OH-terminated α-cristobalite SiO2(101) bearing 4.9 single Si–OH groups per square nanometer, Mo atom (in C8H19MoN2S; bonded to 2 N and S, and to O of the surface) of the adsorbed product of the step O-Mo(NtBu)2(NMe2)* + H2S → O-Mo(NtBu)2(SH)* + HNMe2 (earlier: Mo(NtBu)2(NMe2)2 binds at O-H and loses NMe2 as HNMe2), surface concentration Γ = 0.61 nm⁻² by r²SCAN on r²SCAN+rVV10 geometries (remark: the product may have lower forms) => Bader charge on Mo in the ground state 2.18 e, q_Bader(Mo) with the core hole (hole charge included) 1.84 e, extra electrons in the adsorbate's Bader volumes with the core hole relative to the ground state (overestimate of charge transfer) 0.22